La3TiO6 (Cmc21, no. 36) by a test of r2SCAN+U's magnetic order (no splitting calculated) (remark: not an altermagnet) => average altermagnetic spin splitting (HSE06) 0.000 eV
Cr5Nb2W2O18 (P42nm) by a study of an altermagnet's splitting in HSE06 (with r2SCAN+U's k-mesh correction) (remark: from a coarse k-mesh) => average altermagnetic spin splitting (HSE06) 0.357 eV
TiTcO4 (P21/c, no. 14) by HSE06 hybrid DFT => average altermagnetic spin splitting (HSE06) 0.054 eV
NiMn2O6 (P42/mnm, no. 136) by a test of r2SCAN+U's magnetic order (no splitting calculated) (remark: not an altermagnet) => average altermagnetic spin splitting (HSE06) 0.000 eV